Calculated properties

Ru substituting for Mo at the (211) twin boundary in C11b MoSi2, substituting on the most compressed Mo site, one solute atom per 0.85 nm² / r2SCAN (remark: not checked against measurements) / E_seg vs. substitutional solute in bulk MoSi2 (E_seg < 0: segregation favored) -0.27 eV